DFT results

Pd ad-cluster of 3 atoms on Al(111), lowest in energy among the flat-lying isomers | r2SCAN+rVV10 | shortest Pd-Pd distance within the cluster: 2.84 Å | shortest distance to a surface Al atom: 2.40 Å | net Hirshfeld spin moment on the cluster: 0.0 μB | adhesion energy against the free cluster frozen in this shape (positive if bound): 10.88 eV
3-atom Pd nanocluster on β-Si$_3$N$_4$(10-10) whose surface holds 4.5 NH$_2$ and 4.5 NH per nm², energetically best mounded or standing shape | r2SCAN+rVV10 (remark: may include a change of the surface itself) | shortest Pd-Pd distance within the cluster: 2.44 Å | shortest distance to a surface N atom: 2.17 Å | net Bader charge on the cluster: -0.26 e | net Hirshfeld spin moment on the cluster: 0.0 μB | adhesion energy against the free cluster frozen in this shape (positive if bound): 3.04 eV